DFT results

| Crystal | System | Functional | Remark | Result |
|---|---|---|---|---|
| Mo(CO)3* fragmentation step giving Mo(CO)2* + CO* on an Mo(110) slab | - | harmonic transition-state theory on rev-vdW-DF2 | this method missed its lab check on barriers | log10(k1/s⁻¹), forward step, T = 200 °C 8.8; log10(k1/s⁻¹), forward step, T = 300 °C 9.6; log10(k1/s⁻¹), forward step, T = 400 °C 10.2; log10 of the reverse rate constant in s⁻¹ at 300 °C, per site at unit coverages 12.3 |
| CH3C(C)C(C)CH* → CH2C(C)C(C)CH* + H* on Ru(10-11) | - | harmonic transition-state theory on RPBE//rev-vdW-DF2 | - | log10(k1/s⁻¹), forward step, T = 200 °C 6.1; log10(k1/s⁻¹), forward step, T = 300 °C 7.2; log10(k1/s⁻¹), forward step, T = 400 °C 8.0; log10 of the reverse rate constant in s⁻¹ at 300 °C, per site at unit coverages 6.3 |
| the reaction IrHCl2* + H* → IrCl2* + H2* on Ir(111) | - | harmonic transition-state theory on RPBE//rev-vdW-DF2 | only an estimate, as no saddle converged | 200 °C forward rate constant per site at unit coverages, log10(k/s⁻¹) 2.5; 300 °C forward rate constant per site at unit coverages, log10(k/s⁻¹) 4.9; 400 °C forward rate constant per site at unit coverages, log10(k/s⁻¹) 6.5 |
| the reaction HCOOH* → HCOO* + H* on Rh(111) precovered with 4.0 C per nm² | 1.01 nm² cell | harmonic transition-state theory on RPBE//rev-vdW-DF2 | - | log10(k1/s⁻¹), forward step, T = 200 °C 6.6; log10(k1/s⁻¹), forward step, T = 300 °C 7.7; log10(k1/s⁻¹), forward step, T = 400 °C 8.4; log10 of the reverse rate constant in s⁻¹ at 300 °C, per site at unit coverages 7.4 |